compound; symmetry; system; theory; remark; result
amorphous mixed oxide of indium, gallium and zinc in the atomic proportions 2:3:1; -; "O atom (bonded to 2 In and 2 Ga; 1.92 Å from the defect) at an O vacancy with one H 6.0 Å away (charge -1; as H on metal; the missing O was bonded to 1 In and 2 Ga; the metals nearest to the vacant site are In at 2.0 Å, Zn at 2.3 Å, Ga at 2.5 Å, Ga at 3.0 Å and In at 3.1 Å)"; HSE06 on r²SCAN geometries; "such values missed their lab check; a learned potential made the glass; it may ionize in a larger cell; metals trap two of the electrons, and in HSE06 such forms are almost never as stable as charge +1; the sign means little, as η is near 1"; ¹⁷O C_Q 3.25 MHz
bilayer of MoSSe (S-Mo-Se from the bottom) on MoSSe (Se-Mo-S from the bottom) sliding from AbA BcB to AbA CaC stacking; -; strain: -4% biaxial, stacking order: bottom → top, anions: uppercase; r²SCAN+rVV10; this method missed its lab check; shear soliton width (Frenkel-Kontorova model) 4.63 nm
BN; F-43m; B_{N}, total magnetic moment 0 μB for q = +2 and 1 μB for q = +1; HSE; "the spin is unsure; such barriers missed their lab check, and real ones can be far lower"; "hole capture barrier E_b (classical, CCD, initial charge state q = +1) 0.08 eV; Marcus activation energy for hole capture by the defect in charge state +1 0.08 eV"
SiO2(101) (α-cristobalite, 4.9 single silanols/nm²); -; "band of the O-H stretch of weakly hydrogen-bonded OH bonded to Si (the higher in wavenumber of 2 such; 4 modes per cell), 1.6 nm² surface cell"; HSE06-D3(BJ); -; bond length averaged over the stretching bonds 0.960 Å
aqueous conversion of [Cu(C4H5NO4)(H2O)2] (square pyramidal, doublet, ligand bound by 1 amine N and 2 carboxyl O) to [Cu(C4H5NO4)(H2O)3] (square pyramidal, doublet, ligand bound by 1 amine N and 1 carboxyl O); -; "balanced by liquid water; ligand, in any protonation state: L-aspartate"; r²SCAN-D4/SMD//B3LYP-D4 with no outer waters; not checked against measurements; standard Gibbs free energy change at 25 °C -2.0 kJ/mol
FeSi-type RuSi; P213; Pt_{i}; HSE; "an unsure finite-size correction; a lower state may be missing; spin-orbit coupling matters here, and is left out; less sure for a partly filled d or f shell; a charge may not be stable; this method missed its lab check"; "transition level ε(1+/0) measured from the VBM 0.14 eV; transition level ε(1+/0) measured down from the CBM 0.60 eV; transition level ε(0/1−) measured from the VBM 0.35 eV; transition level ε(0/1−) measured down from the CBM 0.39 eV; transition level ε(1−/2−) measured from the VBM 0.47 eV; transition level ε(1−/2−) measured down from the CBM 0.27 eV"
HfZrO4; Pc; Ga on Hf's site next to Y on Zr's site, polar orthorhombic phase, Hf and Zr in alternate (001) planes, charge -1, spin 1/2, about C1 symmetry, nucleus: Hf with 7 O at 2.03 to 2.28 Å, 4.58 Å from the atom with the most spin; DD-PBE0 on HSE06 geometries; this charge is never the stable one; atomic spin population (Voronoi partitioning) 0.001 electrons
amorphous mixed oxide of indium, gallium and zinc in the atomic proportions 1:3:6; -; "In atom (neighbours O at 2.04, 2.08, 2.17, 2.20 and 2.25 Å; nearest metal Ga at 3.11 Å; 2.75 Å from the defect) at an O vacancy holding one H (charge 0; as H on metal; the missing O was bonded to 1 In, 2 Ga and 1 Zn; nearest metals Zn at 1.7 Å, Ga at 1.9 Å, Ga at 2.3 Å, In at 2.7 Å and Ga at 3.2 Å)"; r²SCAN; "a learned potential made the glass; it may ionize in a larger cell; this form is never the stable one in HSE06"; "spin-up minus spin-down s-electron count in the atomic PAW sphere 0.006 electrons; p spin population ρ_p inside the atom's PAW sphere 0.001 electrons; d contribution to the atomic spin moment inside the PAW sphere 0.000 electrons"
WSi2; I4/mmm; scandium diffusing by the vacancy mechanism, W-substitutional, in a pair with V_W, rich limits at Δμ_i = 0 or zero vacancy formation energy, whichever is reached first, without other compounds; r²SCAN; "this method missed its lab check; may not be converged with the cell's size; an upper bound; diffusion in real samples may be far faster"; "activation energy of diffusion with equilibrium vacancies, W-rich 9.99 eV; activation energy of diffusion with equilibrium vacancies, Si-rich 9.05 eV"
gas-phase TS for protolytic formation of MoO2(PH2)Cl from MoO2Cl2 and PH3 with release of HCl; -; on the singlet potential energy surface; ωB97X-D3(BJ); -; "Mo-Cl distance (breaking bond) 2.64 Å; Mayer bond order (MBO) of the Mo–Cl bond being broken 0.50; H-P distance (breaking bond) 1.77 Å; Mayer bond order (MBO) of the H–P bond being broken 0.38; distance between the Mo and P atoms of the bond being made 2.53 Å; Mayer bond order of the forming Mo-P bond 0.82"
aqueous H3PO4 cleaving the Si-O bond of Si(C(CH3)3)(OH)2-OSiH3 (low-k film or silane monolayer, cluster model); -; 3 extra explicit H2O, [etchant] = 1 M, associative pathway; r²SCAN-D4/SMD//B3LYP-D4; "this method missed its lab check; in ωB97M-V/SMD it lies below a neighboring minimum, so is no barrier from that side"; "Gibbs free energy of the second transition state (H transfer) relative to the separated reactants at 25 °C 84.6 kJ/mol; ΔG‡ for H transfer via TS3 measured from the separated reactants at 25 °C 86.0 kJ/mol"
gas-phase abstraction Cu(Me-amd) + O → Cu(CH3NC(CH3)NCH2) + OH; -; Me-amd: N,N'-dimethylacetamidinate; PW6B95-D3(BJ)//ωB97X-D3(BJ); the same calculation in ωB97M-V missed its lab check on transition metals' reaction enthalpies; Δ_rH(298 K) -105.1 kJ/mol